Computed values

- Sn5Ge4C3 (space group P3m1): DFT-r2SCAN (remark: without LO-TO splitting) ω_max(Γ) 692 cm^-1